According to DFT-PBEsol, tetragonal CaCo2Si2 (No. 139) (remark: not checked against measurements) has an aa component of the squared intraband plasma frequency, (ħω_p,aa)² of 13.5 eV² and a c-axis Drude plasma energy squared of 23.2 eV².

At the r²SCAN with spin–orbit coupling level, ZrSi2-type LuGe2 (remark: not checked against measurements) shows an aa component of the squared intraband plasma frequency, (ħω_p,aa)² of 36.1 eV², a square of the intraband plasma energy along the b axis of 15.2 eV² and a c-axis Drude plasma energy squared of 47.2 eV².

According to DFT-PBEsol, α′-Ag3In (No. 221) (remark: not checked against measurements) has a squared intraband plasma frequency in energy units, ħ²ω_p² of 71.7 eV².

According to DFT-r2SCAN, fcc Au (remark: not checked against measurements) has a squared intraband plasma frequency in energy units, ħ²ω_p² of 83.4 eV².

According to DFT-r2SCAN, cubic MgCu4In (No. 216) (remark: not checked against measurements) has a squared intraband plasma frequency in energy units, ħ²ω_p² of 47.4 eV².

According to RPBE, orthorhombic YPd (No. 63) (remark: not checked against measurements) has an aa component of the squared intraband plasma frequency, (ħω_p,aa)² of 19.6 eV², a square of the intraband plasma energy along the b axis of 12.4 eV² and a c-axis Drude plasma energy squared of 29.7 eV².

At the r²SCAN with spin–orbit coupling level, half-Heusler MgAuSn (No. 216) (remark: not checked against measurements) shows a squared intraband plasma frequency in energy units, ħ²ω_p² of 40.7 eV².

According to DFT-PBEsol, cubic Li2AgSn (No. 216) (remark: not checked against measurements) has a squared intraband plasma frequency in energy units, ħ²ω_p² of 43.5 eV².

At the DFT-r2SCAN level, L12 YIn3 (remark: not checked against measurements) shows a squared intraband plasma frequency in energy units, ħ²ω_p² of 43.0 eV².

According to DFT-r2SCAN, orthorhombic NiSi (No. 59) (with b the longer of the a and b axes) (remark: not checked against measurements) has an aa component of the squared intraband plasma frequency, (ħω_p,aa)² of 24.5 eV², a square of the intraband plasma energy along the b axis of 23.2 eV² and a c-axis Drude plasma energy squared of 29.9 eV².

At the DFT-r2SCAN level, antifluorite Ir2P (remark: not checked against measurements; the lattice has imaginary phonons at 295 K in one or more functionals) shows a squared intraband plasma frequency in energy units, ħ²ω_p² of 63.0 eV².

According to RPBE, hexagonal NbB2 (remark: not checked against measurements) has an aa component of the squared intraband plasma frequency, (ħω_p,aa)² of 67.3 eV² and a c-axis Drude plasma energy squared of 71.8 eV².

At the RPBE level, cubic ScNi (No. 221) (remark: not checked against measurements) shows a squared intraband plasma frequency in energy units, ħ²ω_p² of 38.4 eV².

According to DFT-r2SCAN, hexagonal LuRh3B2 (No. 191) (remark: not checked against measurements) has an aa component of the squared intraband plasma frequency, (ħω_p,aa)² of 7.96 eV² and a c-axis Drude plasma energy squared of 58.4 eV².

According to DFT-r2SCAN, δ′-Al3Li (No. 221) (remark: not checked against measurements) has a squared intraband plasma frequency in energy units, ħ²ω_p² of 77.9 eV².

According to RPBE, D022 Al3V (Al3Ti-type structure) (remark: not checked against measurements) has an aa component of the squared intraband plasma frequency, (ħω_p,aa)² of 1.17 eV² and a c-axis Drude plasma energy squared of 1.80 eV².

At the r²SCAN with spin–orbit coupling level, RuSb (Pnma) (remark: not checked against measurements) shows an aa component of the squared intraband plasma frequency, (ħω_p,aa)² of 9.01 eV², a square of the intraband plasma energy along the b axis of 19.6 eV² and a c-axis Drude plasma energy squared of 11.7 eV².

At the DFT-PBEsol level, cubic Li2MgIn (No. 225) (remark: not checked against measurements) shows a squared intraband plasma frequency in energy units, ħ²ω_p² of 43.9 eV².

At the RPBE level, tetragonal SrAg2Si2 (No. 139) (remark: not checked against measurements) shows an aa component of the squared intraband plasma frequency, (ħω_p,aa)² of 22.3 eV² and a c-axis Drude plasma energy squared of 34.1 eV².

According to RPBE, Al5Mo (R-3c) (remark: not checked against measurements) has an aa component of the squared intraband plasma frequency, (ħω_p,aa)² of 13.7 eV² and a c-axis Drude plasma energy squared of 15.8 eV².

At the DFT-PBEsol level, Cr3Si-type Mo3Al (remark: not checked against measurements) shows a squared intraband plasma frequency in energy units, ħ²ω_p² of 17.2 eV².

At the DFT-r2SCAN level, rock-salt LuS (Fm-3m) (remark: not checked against measurements) shows a squared intraband plasma frequency in energy units, ħ²ω_p² of 54.6 eV².

At the DFT-PBEsol level, Au2InGa2 (P63/mmc) (remark: not checked against measurements) shows an aa component of the squared intraband plasma frequency, (ħω_p,aa)² of 50.4 eV² and a c-axis Drude plasma energy squared of 24.3 eV².

According to RPBE, Heusler Cu2ZrAl (remark: not checked against measurements) has a squared intraband plasma frequency in energy units, ħ²ω_p² of 26.7 eV².

According to r²SCAN with spin–orbit coupling, tetragonal TaNi3 (remark: not checked against measurements) has an aa component of the squared intraband plasma frequency, (ħω_p,aa)² of 20.0 eV² and a c-axis Drude plasma energy squared of 15.8 eV².

According to DFT-PBEsol, Nb2AlC MAX phase (P63/mmc) (remark: not checked against measurements) has an aa component of the squared intraband plasma frequency, (ħω_p,aa)² of 28.6 eV² and a c-axis Drude plasma energy squared of 6.37 eV².

According to DFT-PBEsol, hexagonal LaCu2 (No. 191) (remark: not checked against measurements) has an aa component of the squared intraband plasma frequency, (ħω_p,aa)² of 31.8 eV² and a c-axis Drude plasma energy squared of 18.6 eV².

At the DFT-r2SCAN level, cubic Zr3Al (No. 221) (remark: not checked against measurements) shows a squared intraband plasma frequency in energy units, ħ²ω_p² of 14.1 eV².

According to DFT-PBEsol, cubic Li2PdAl (No. 216) (remark: not checked against measurements) has a squared intraband plasma frequency in energy units, ħ²ω_p² of 55.5 eV².

According to DFT-PBEsol, LuSi (Cmcm) (remark: not checked against measurements) has an aa component of the squared intraband plasma frequency, (ħω_p,aa)² of 5.99 eV², a square of the intraband plasma energy along the b axis of 9.56 eV² and a c-axis Drude plasma energy squared of 36.8 eV².

At the RPBE level, hexagonal LiPt (No. 187) (remark: not checked against measurements) shows an aa component of the squared intraband plasma frequency, (ħω_p,aa)² of 61.3 eV² and a c-axis Drude plasma energy squared of 11.3 eV².

According to DFT-r2SCAN, tetragonal SrAg2Ge2 (No. 139) (remark: not checked against measurements) has an aa component of the squared intraband plasma frequency, (ħω_p,aa)² of 23.4 eV² and a c-axis Drude plasma energy squared of 37.0 eV².